First-principles data

According to r²SCAN, LuAl<sub>3</sub>O<sub>6</sub> [Pnma, no. 62] has an atomic volume of 9.5 Å3/atom. According to r²SCAN+rVV10, GaMoSbSe5 [C2] has an atomic volume of 24.9 Å3/atom. According to r²SCAN+U, Sr2CrTiO6 [Cmmm] has an atomic volume of 11.6 Å3/atom. At the r²SCAN level, Cr3Ni3C [Fd-3m] shows an atomic volume of 10.9 Å3/atom. According to r²SCAN, V<sub>3</sub>BC<sub>2</sub> [Cmcm, no. 63] has an atomic volume of 9.0 Å3/atom. According to r²SCAN, YFe8Al4 [I4/mmm] has an atomic volume of 14.0 Å3/atom. According to r²SCAN+rVV10, Cu<sub>3</sub>CdSbS<sub>5</sub> [P-4, no. 81] has an atomic volume of 20.2 Å3/atom. At the r²SCAN+rVV10 level, Al4As2Se3 [P42/mcm] shows an atomic volume of 24.3 Å3/atom. At the r²SCAN level, SrMo<sub>2</sub>O<sub>7</sub> [P-1, no. 2] shows an atomic volume of 14.1 Å3/atom. According to r²SCANh, Lu<sub>2</sub>MgTaO<sub>5</sub>N [P2<sub>1</sub>, no. 4] has an atomic volume of 11.5 Å3/atom. At the r²SCAN level, Ti<sub>2</sub>CrGe [F-43m, no. 216] shows an atomic volume of 15.2 Å3/atom. According to r²SCAN, MoNi<sub>2</sub>Si<sub>2</sub> [Cmc2<sub>1</sub>, no. 36] has an atomic volume of 12.8 Å3/atom. According to r²SCAN+rVV10, LaScC<sub>2</sub> [C2/m, no. 12] has an atomic volume of 17.2 Å3/atom. At the r²SCAN level, Mo<sub>3</sub>SiC<sub>2</sub> [P6<sub>3</sub>/mmc, no. 194] shows an atomic volume of 11.9 Å3/atom. At the r²SCAN level, Ti<sub>3</sub>Ni<sub>2</sub>Al [Fd-3m, no. 227] shows an atomic volume of 14.3 Å3/atom. According to r²SCAN, Zr<sub>5</sub>B<sub>3</sub> [P-3m1, no. 164] has an atomic volume of 16.1 Å3/atom. At the GGA-PBEsol level, La<sub>2</sub>FeRh<sub>4</sub>B<sub>4</sub> [Fmmm, no. 69] shows an atomic volume of 13.4 Å3/atom. At the r²SCAN level, Ba3Cu2Ga [C2/m] shows an atomic volume of 36.0 Å3/atom. According to r²SCAN+U+rVV10, MnNbPO<sub>2</sub>(PO<sub>4</sub>) [P2<sub>1</sub>/c, no. 14] has an atomic volume of 12.8 Å3/atom. According to r²SCAN+rVV10, Bi<sub>2</sub>SiSe<sub>5</sub> [R-3m, no. 166] has an atomic volume of 27.9 Å3/atom. According to r²SCAN, Al<sub>2</sub>MoO<sub>6</sub> [Pbcn, no. 60] has an atomic volume of 9.4 Å3/atom. At the r²SCAN level, Ba<sub>2</sub>Sm<sub>2</sub>Mn<sub>2</sub>Fe<sub>2</sub>O<sub>11</sub> [P-42m, no. 111] shows an atomic volume of 12.7 Å3/atom. At the r²SCAN level, LaRuSiO5 [P21/c] shows an atomic volume of 12.8 Å3/atom. At the r²SCAN+rVV10 level, La<sub>2</sub>MgSnTe<sub>6</sub> [P2<sub>1</sub>/m, no. 11] shows an atomic volume of 31.1 Å3/atom.